According to DFT (LDA), an atomically thin sheet of molybdenum disulfide (MoS<sub>2</sub>) has an ionization energy of 6.2 eV.

At the DFT-r2SCAN level, a neutral In-on-K antisite in KInS2 (R-3m) (28-atom cell) shows a mean outward shift of the defect site's first shell of neighbours of -0.008 Å and a largest shift of a host atom of 0.032 Å.

At the DFT-PBEsol level, a (100)-oriented IrCu<sub>2</sub>Al<sub>3</sub> surface (Cmmm) (4.2-Å-thick slab) shows a surface energy of 1.5 J/m2.

At the DFT-PBE level, a (100)-oriented Co<sub>2</sub>HfSi<sub>2</sub> surface (I4/mmm) (7.5-Å-thick slab) shows a surface energy of 2.6 J/m2.

At the DFT-PBEsol level, a (001)-oriented Ta<sub>2</sub>NbGe<sub>6</sub> surface (C222) (13.6-Å-thick slab) shows a density of states within about 0.2 eV of the Fermi level of 0.656 states/eV per atom.

According to DFT-PBE, a (110)-oriented ScPdZnAl surface (F-43m) (6.8-Å-thick slab) has a density of states within about 0.2 eV of the Fermi level of 0.642 states/eV per atom.

At the DFT-PBEsol level, Co at the Na position in rocksalt sodium fluoride (Fm-3m) (1 out of 16) shows a net spin moment of the cell of 2.074 μB and a largest spin moment on one atom of 1.887 μB.

According to DFT-PBEsol, a neutral vacant P site (5-fold site) in lanthanum pentaphosphide (LaP<sub>5</sub>) (P2<sub>1</sub>/m) (36-atom simulation cell) has a computed gap between filled and empty levels of 0.000 eV.

According to DFT-PBE, a (010)-oriented AuCuIn<sub>8</sub> surface (C222) (17.9-Å-thick slab) has a work function of 3.9 eV.

According to WC, TiNbCoRu (Imma) (remark: doubtful: it includes the strain energy of another functional's geometry) has an energy of mixing from TiNbRu2 and TiNbCo2 in the P4/mmm structure of 4.408 meV/atom.

At the DFT-PBE level, an atomically thin sheet of AlB<sub>3</sub>N<sub>4</sub> (remark: doubtful: the cell and its end members may not have kept one structure) shows an energy of mixing from BN and AlN as such sheets of 261.2 meV/atom.

At the MACE-MPA-0 (machine-learned potential) level, ordered Hf<sub>0.5</sub>Zr<sub>0.5</sub>O<sub>2</sub> (Pmmn) shows a volume of 12 Å³/atom.

At the PW91 level, the (0001) surface of α-quartz SiO2 (P3221) (7.3 Å film) shows an ionization energy of 8.6 eV. As measured, SiO2 (amorphous) has an ionisation energy of 9.4 eV.

According to DFT-PBEsol, a (110)-oriented ordered Mg<sub>0.8</sub>Zn<sub>0.2</sub>O surface (I4/m) (9.4-Å-thick slab) has a surface energy of 1.7 J/m2.

At the DFT (LDA) level, a (11-20)-oriented Ge<sub>3</sub>C surface (P3m1) (7.1-Å-thick slab) shows a work function of 4.6 eV.

At the HSE06@PBE level, the (010) surface of GaAl2Sb3 (Imm2) (19.8 Å film) shows a computed smallest direct gap of 1.520 eV.